## orthorhombic SnBa2CsS4 (space group Cmcm, no. 63)
r²SCAN+rVV10 results
Re ε_r at 633 nm wavelength: 4.0
ε″(633 nm): 0.22

## monoclinic Ta2TeSe2 (space group P2_1/m, no. 11)
DFT-r2SCAN results
Re ε_r at 633 nm wavelength: 10
ε″(633 nm): 7.2

## rhombohedral Gd2CCl (space group R-3m, no. 166)
DFT-r2SCAN results
Re ε_r at 633 nm wavelength: 5.8
ε″(633 nm): 3.4

## hexagonal In3Rh2NiSc3 (space group P-62m, no. 189)
DFT-r2SCAN results
Re ε_r at 633 nm wavelength: 4.1
ε″(633 nm): 20